Simulation summary

With r2SCAN with HSE06 band edges, we obtain for an oxygen vacancy defect (v$_{O}$) in Zn$_4$P$_6$ON$_{12}$ (I$\bar{4}$3m) (remark: further charges may be stable) an emission width at 300 K (electron capture at charge +2) of 0.70 eV.

Calculations on a hydrogen interstitial defect (H$_{i}$) in ilmenite-type MgTiO$_3$ with r2SCAN with HSE06 band edges yield an emission width at 300 K (hole capture at charge 0) of 0.68 eV.

Calculations on nitrogen-site silicon (Si$_{N}$) in K$_3$P$_6$N$_{11}$ (P4$_1$32) (12d: 0.12, 0.2, 0.45) with r2SCAN with HSE06 band edges yield an emission width at 300 K (hole capture at charge -1) of 0.61 eV.

With r2SCAN with HSE06 band edges, we obtain for a tellurium vacancy defect (v$_{Te}$) in wurtzite BeTe (remark: further charges may be stable) an emission width at 300 K (electron capture at charge +1) of 0.39 eV.